r²SCAN on HSE06 geometries predicts that a pair made of a beryllium substitutional on aluminum and a beryllium substitutional on aluminum in wurtzite AlN (space group P63mc, hexagonal) (charge -1, spin 1/2, about Cs symmetry, nucleus: N with 4 Al at 1.88 to 1.91 Å, 2.89 Å from the atom with the most spin, mean of 2 alike) (remark: in a test radical the isotropic part was over 25% off the all-electron value) has a ¹⁴N isotropic hyperfine coupling constant of 4.11 MHz and an axial part b of the ¹⁴N hyperfine interaction (A∥ = a_iso + 2b) of 2.02 MHz.